Simulation summary

The reaction H2O(g) → OH* + H* (dissociative adsorption; OH goes to the Ga atom and H to the Sb atom) at two bonded surface atoms (bare Ga and bare Sb) on clean GaSb (110) (in-plane supercell area 1.58 nm²) was studied in r2SCAN+rVV10, where its product-state bond length of the newly formed O–Ga bond equals 1.80 angstrom and its product-state bond length of the newly formed H–Sb bond equals 1.76 angstrom.